Task: estimate the DFT-HSE06 result for a Ge vacancy near the interface of SiO2 on relaxed Si0.75Ge0.25(001) (7.9 Å into the Si0.75Ge0.25 from interface 1, at a site bonded to 1 Ge + 3 Si) (remark: one site in one model; this method missed its lab check).
Answer: defect transition level above the valence band of Si0.75Ge0.25 for charge 0 → -1, without lattice relaxation after the transition 0.69 eV, relaxation energy after the vertical transition from charge 0 to -1 0.31 eV, defect transition level above the valence band of Si0.75Ge0.25 for charge -1 → 0, without lattice relaxation after the transition 0.15 eV, relaxation energy after the vertical transition from charge -1 to 0 0.24 eV and ΔQ (0/-1) 6.7 amu^½ Å